Simulation summary

When ordered BeTe0.6Se0.4 in I-4m2 is calculated with HSE06, the calculated band gap is 2.66 eV.
We ran Boltzmann equation in r2SCAN on ordered Hf0.5Zr0.5O2 in P21/c and found that its share of the lattice thermal conductivity that is tunnelling between modes at 300 K by the Boltzmann equation in r2SCAN is 2.88 %, its ratio of the best direction's lattice thermal conductivity to the worst's at 300 K by the Boltzmann equation in r2SCAN is 1.33, its lattice thermal conductivity in its worst direction at 300 K by the Boltzmann equation in r2SCAN is 12.85 W/(m K), its mean width of the phonons, as a share of their frequency, at 300 K by the Boltzmann equation in r2SCAN is 1.77 %, its mean lattice thermal conductivity at 300 K by the Boltzmann equation in r2SCAN is 14.44 W/(m K) and its mean lattice thermal conductivity in r2SCAN at 300 K in grains of 20 nm is 5.91 W/(m K).
We ran r2SCAN on rhombohedral iron(III) fluoride (temperature: 300, grain: 20) and found that its share of the heat-carrying phonons' scattering that is by four-phonon collisions at 300 K by the Boltzmann equation in r2SCAN is 12.3 % and its free path beyond which half of the heat is carried at 300 K by the Boltzmann equation in r2SCAN is 9.1 nm.
When Nb2Zn3Al in P63/mmc is calculated with r2SCAN, the volume is 14.9 Å³/atom.